Calculated properties

C13H10BrN3O in P-1 by r2SCAN+rVV10 -> m_e* at 7° from the (100) plane normal 8.9 m₀, electron effective mass m_e* (5° off the b-axis) 21 m₀
KNaAuP in P2_1/m by r2SCAN+rVV10 -> heat of formation -0.54 eV/atom
CrMn2FeN in P4/mmm by r2SCAN -> ρ × λ (worst axis) 14.2 ×10⁻¹⁶ Ω m², degree of spin polarization of the current 14 %
RbKAgF6 in Cm by r2SCAN -> mean atoms-in-molecules (AIM) basin volume for Rb 23.0 Å3, mean atoms-in-molecules (AIM) basin volume for K 19.3 Å3, mean atoms-in-molecules (AIM) basin volume for Ag 11.0 Å3, mean atoms-in-molecules (AIM) basin volume for F 14.7 Å3